Calculated properties

Crystal; Symmetry; Case; Functional; Remark; Result
RbDyS2; R-3m; Dy vacancy, in the growth that favours it most; r2SCAN+rVV10 with HSE06 band edges; further charges may be stable; defect formation energy with E_F halfway between the VBM and CBM 2.81 eV
wurtzite MgTe; P63mc; (10-10) surface, ending in MgTe over MgTe, from the bulk band edges; r2SCAN+rVV10; -; IP 6.21 eV
orthorhombic CaVO3; Pnma; neutral Ca vacancy, Ca-rich; r2SCAN+U; -; net moment change 0.0 μ_B
Ba2Ga6O11; Pnnm; interstitial O, in the growth that favours it most; r2SCAN with HSE06 band edges; further charges may be stable; defect formation energy with E_F halfway between the VBM and CBM 2.04 eV
(10-1) monoclinic NaNbO2F2 surface; No. 14; outermost layer half a layer of F, subsurface half a layer of F and O; r2SCAN; -; "position of filled surface states above the valence band edge 0.30 eV; half the trace of the surface stress tensor (tensile positive) -0.5 N/m"
Ho2Ni2In; Cmmm; (110) surface, ending in Ho over Ni; r2SCAN; -; vacuum work function 3.14 eV
(100) C15 ErAl2 surface; -; outermost layer half a layer of Er, subsurface 2 Al; r2SCAN; -; half the trace of the surface stress tensor (tensile positive) 1.1 N/m
(110) orthorhombic Pr3Tl5 surface; No. 63; outermost layer Tl, subsurface Pr; r2SCAN; -; surface formation energy 0.81 J/m²
monoclinic Cu3GaAl2Se6; No. 5; Vac_Se, Wyckoff site 4c, atomic coordinates 0.08, 0.12, 0.17; r2SCAN with HSE06 band edges; -; "zero-phonon line for hole capture in charge state -1 1.37 eV; structural relaxation energy after a defect of charge -1 captures a hole 0.16 eV; average phonon energy ⟨ħω⟩ for hole trapping at a defect of charge -1 23 meV; S (Huang–Rhys, lower bound) for h⁺ capture at q = -1 7.0; classical hole capture barrier from the configuration coordinate diagram (initial charge -1) 2.26 eV; peak emission energy E_em for hole capture at charge -1 (if radiative) 1.21 eV"
(100) monoclinic Ag3RhF6 surface; No. 12; outermost layer F, subsurface Ag, from the bulk band edges; r2SCAN; -; electron affinity χ 5.12 eV
Si; -; (Ga_Si + Sb_Si) complex; HSE06; shallow levels aren't counted; only stable charge state 0 e
(10-10) hexagonal Na6MnTe4 surface; No. 186; outermost layer Na, subsurface 2 Na; r2SCAN+rVV10; -; site-projected magnetic moment of the outermost Mn atoms 4.35 μ_B